Calculations on LaNiSb2 (P4/nmm) with DFT-r2SCAN yield a wavelength (dip in reflectance) of 430 nm and a reflectance (dip in reflectance) of 38 %.
Calculations on PuH2P2O6 (P-3m1) with r2SCAN+rVV10 yield a formation energy of -2.22 eV/atom.